Within r2SCAN+rVV10, monoclinic C8H14N4O4S2Zn in No. 15 is found to have a B0 of 16 GPa.

orthorhombic In2Bi in No. 63 was studied in r2SCAN+rVV10, where its plasma frequency equals 7.03 eV, its rms electron group velocity at EF equals 10.7 ×10⁵ m/s, its ρλ equals 11.5 ×10⁻¹⁶ Ω m², its minimum plasma energy ħω_p equals 6.60 eV, its maximum plasma energy ħω_p equals 7.77 eV and its ρλ along the most favorable axis equals 9.67 ×10⁻¹⁶ Ω m².

K4Os2OCl10 in I4/mmm was studied in r2SCAN+rVV10, where its formation energy equals -1.56 eV/atom.

tetragonal ZrRh5Ga4 in No. 123 was studied in DFT (r2SCAN), where its 4d orbital population per Zr atom (occupied states) equals 2.9, its mean energy of the filled zirconium 4d states measured from the Fermi level equals -2.49 eV, its 4d orbital population per Rh atom (occupied states) equals 8.4, its mean energy of the filled rhodium 4d states measured from the Fermi level equals -3.02 eV, its 4s orbital population per Ga atom (occupied states) equals 1.0 and its mean energy of the filled gallium 4s states measured from the Fermi level equals -8.06 eV.